DFT results

| compound | system | method | remark | IR intensity per cell summed over both in-plane directions [km/mol] |
|---|---|---|---|---|
| α-cristobalite SiO2(101) surface with 4.9 single silanol groups per nm² | band of the O-H stretch of hydrogen-bonded OH bonded to Si (the 4th highest in wavenumber of 4 such; one mode per cell) at the reacting site before the step Si-O-H* + HfCl4 → Si-O-HfCl3* + HCl (earlier: SiCl4 binds at O-H and loses Cl as HCl, then H2O replaces the grafted group's Cl with OH, releasing HCl (three times)), cell area 1.6 nm² | DFT (PBEsol) | not checked against measurements; rough, from few k-points | 590 |